Computed values

When the dissociation of adsorbed C6H6 into adsorbed cyclo[CCHCHCHCHCH] and adsorbed H on Ru(10-15) is calculated with harmonic transition-state theory on optB88-vdW//rev-vdW-DF2 (remark: the same calculation in rev-vdW-DF2 missed its lab check on barriers), the log10 of the forward rate constant in s⁻¹ (200 °C) is 8.1, the log10 of the forward rate constant in s⁻¹ (300 °C) is 8.9, the log10 of the forward rate constant in s⁻¹ (400 °C) is 9.4, the log10 of the backward rate constant in s⁻¹ (300 °C, per site at unit coverages) is 6.8 and the log10 of the reaction probability per collision from the gas (300 °C) is 0.0.

When H loss from cyclo[CCCH2CH2CHCHCHCH2]* to the surface, giving cyclo[CCCH2CHCHCHCHCH2]* + H*, on Al/Ir-terminated IrAl(110) is calculated with harmonic transition-state theory on r²SCAN+rVV10//rev-vdW-DF2 (remark: the same calculation in rev-vdW-DF2 missed its lab check on barriers), the log10 of the forward rate constant in s⁻¹ (200 °C) is 6.0, the log10 of the forward rate constant in s⁻¹ (300 °C) is 7.3, the log10 of the forward rate constant in s⁻¹ (400 °C) is 8.2 and the log10 of the backward rate constant in s⁻¹ (300 °C, per site at unit coverages) is 0.1.

When the reaction Al(CH3CH(CH2)CH3)Cl* → Al(CH3CH(CH2)CH3)* + Cl* on Al/Rh-terminated RhAl(110) is calculated with harmonic transition-state theory on rev-vdW-DF2 (remark: this method missed its lab check on barriers), the log10 of the forward rate constant in s⁻¹ (200 °C) is 11.3, the log10 of the forward rate constant in s⁻¹ (300 °C) is 11.5, the log10 of the forward rate constant in s⁻¹ (400 °C) is 11.6 and the log10 of the backward rate constant in s⁻¹ (300 °C, per site at unit coverages) is 11.5.

When CH3CH(a) → CH2CH(a) + H(a) on the Si-terminated (111) face of CoSi2 is calculated with harmonic transition-state theory on r²SCAN+rVV10//rev-vdW-DF2 (remark: the same calculation in rev-vdW-DF2 missed its lab check on barriers), the log10 of the forward rate constant in s⁻¹ (200 °C) is 3.0, the log10 of the forward rate constant in s⁻¹ (300 °C) is 4.7, the log10 of the forward rate constant in s⁻¹ (400 °C) is 5.9 and the log10 of the backward rate constant in s⁻¹ (300 °C, per site at unit coverages) is 2.7.

When the reaction MoO2Br2* + SiI3* → MoO2Br* + SiBrI3* on Si-terminated Mo3Si(110) is calculated with harmonic transition-state theory on r²SCAN+rVV10//rev-vdW-DF2 (remark: the same calculation in rev-vdW-DF2 missed its lab check on barriers; a much lower path may exist; only an estimate, as no saddle converged), the log10 of the forward rate constant in s⁻¹ (200 °C, per site at unit coverages) is -0.7, the log10 of the forward rate constant in s⁻¹ (300 °C, per site at unit coverages) is 1.6, the log10 of the forward rate constant in s⁻¹ (400 °C, per site at unit coverages) is 3.2 and the log10 of the backward rate constant in s⁻¹ (300 °C, per site at unit coverages) is 5.2.

When CHC(O)O* → CHCO* + O* on Cu(111) is calculated with harmonic transition-state theory on RPBE//rev-vdW-DF2, the log10 of the forward rate constant in s⁻¹ (200 °C) is 8.5, the log10 of the forward rate constant in s⁻¹ (300 °C) is 9.3, the log10 of the forward rate constant in s⁻¹ (400 °C) is 9.9 and the log10 of the backward rate constant in s⁻¹ (300 °C, per site at unit coverages) is 8.2.

When the reaction Mo(N(CH3)2)2* → Mo(CH3NCH2)(N(CH3)2)* + H* on Mo/N-terminated β-Mo2N(001) is calculated with harmonic transition-state theory on RPBE//rev-vdW-DF2 (remark: the barrier may be too low, as DFT didn't follow the whole path), the log10 of the forward rate constant in s⁻¹ (200 °C) is 7.5, the log10 of the forward rate constant in s⁻¹ (300 °C) is 8.5, the log10 of the forward rate constant in s⁻¹ (400 °C) is 9.2 and the log10 of the backward rate constant in s⁻¹ (300 °C, per site at unit coverages) is 5.2.

We ran harmonic transition-state theory on RPBE//rev-vdW-DF2 on RhCl(CO)2* + Si* → Rh(CO)2* + SiCl* over Rh(111) at an Si precoverage of 9.9 per nm² (A = 1.01 nm²) (remark: a pose with a barely broken bond is lower; an adsorbed state may be short-lived; it may split as it lands; the surface itself rearranges; the path may rise further; only an estimate, as no saddle converged; may be too fast, as any rise to the separated fragments isn't counted) and found that its log10 of the forward rate constant in s⁻¹ (200 °C, per site at unit coverages) is 13.0, its log10 of the forward rate constant in s⁻¹ (300 °C, per site at unit coverages) is 13.1 and its log10 of the forward rate constant in s⁻¹ (400 °C, per site at unit coverages) is 13.1.

When the elementary step CH3NH* → CH3N* + H* at the Si/Ti-terminated (0001) surface of Ti5Si3 is calculated with harmonic transition-state theory on rev-vdW-DF2 (remark: this method missed its lab check on barriers; the program warned about an electronic state), the log10 of the forward rate constant in s⁻¹ (200 °C) is 10.8, the log10 of the forward rate constant in s⁻¹ (300 °C) is 11.2, the log10 of the forward rate constant in s⁻¹ (400 °C) is 11.5 and the log10 of the backward rate constant in s⁻¹ (300 °C, per site at unit coverages) is -6.1.

We ran harmonic transition-state theory on optB88-vdW//rev-vdW-DF2 on AlH(CH3)Br(a) → Al(CH3)Br(a) + H(a) on the Al-terminated (110) face of Al3Ta (remark: the same calculation in rev-vdW-DF2 missed its lab check on barriers) and found that its log10 of the forward rate constant in s⁻¹ (200 °C) is 6.7, its log10 of the forward rate constant in s⁻¹ (300 °C) is 8.0, its log10 of the forward rate constant in s⁻¹ (400 °C) is 8.9 and its log10 of the reaction probability per collision from the gas (300 °C) is 0.0.

We ran harmonic transition-state theory on r²SCAN+rVV10//rev-vdW-DF2 on HCOOH* → CHOH* + O* on Ir(211) (remark: the same calculation in rev-vdW-DF2 missed its lab check on barriers) and found that its log10 of the forward rate constant in s⁻¹ (200 °C) is 4.8, its log10 of the forward rate constant in s⁻¹ (300 °C) is 6.0, its log10 of the forward rate constant in s⁻¹ (400 °C) is 6.8, its log10 of the backward rate constant in s⁻¹ (300 °C, per site at unit coverages) is 0.4 and its log10 of the reaction probability per collision from the gas (300 °C) is 0.0.

When SiCl3I(a) → SiCl3(a) + I(a) on the Si-terminated (111) face of NiSi2 is calculated with harmonic transition-state theory on optB88-vdW//rev-vdW-DF2 (remark: the same calculation in rev-vdW-DF2 missed its lab check on barriers), the log10 of the forward rate constant in s⁻¹ (200 °C) is 7.9, the log10 of the forward rate constant in s⁻¹ (300 °C) is 8.7, the log10 of the forward rate constant in s⁻¹ (400 °C) is 9.2, the log10 of the backward rate constant in s⁻¹ (300 °C, per site at unit coverages) is -2.1 and the log10 of the reaction probability per collision from the gas (300 °C) is -3.0.